crystal	space group	case	method	theoretical Eg [eV]
molybdenum cobalt nickel silicide Mo3Co2NiSi3	P3m1	-1% [1-100] uniaxial strain	HISS	0.00